crystal  theory  differential O adsorption energy from 1/2 to 1 ML [eV]
O adsorbed on monolayer Co on Ir(111) under -4.8% strain  BEEF-vdW (Quantum ESPRESSO, free layers: 2, layers: 4)  -1.68
atomic oxygen on an Al monolayer on Pd/Al(111) at a strain of +2%  HSE06 (our DFT code)  -5.57
chemisorbed oxygen on Os(0001) with +0.5% lattice strain  BEEF-vdW (Quantum ESPRESSO, free layers: 3, k points: 12, layers: 7)  -1.52
oxygen on +2%-strained Ru_ML/Ir/Rh(111)  RPA (VASP, free layers: 2, k points: 12, layers: 4)  -1.73
chemisorbed oxygen on Ir(111) with +5% lattice strain  BEEF-vdW (Quantum ESPRESSO, free layers: 2, k points: 12, layers: 4)  -0.98
oxygen on a monolayer of Pt on Pt on Pd(111) at +4% strain  HSE06 (our DFT code, free layers: 2, k points: 12, layers: 4)  0.18
oxygen on a monolayer of Re on Rh on Re(0001) at +3% strain  HSE06 (VASP, free layers: 2, k points: 12, layers: 4, spin orbit: False)  -3.24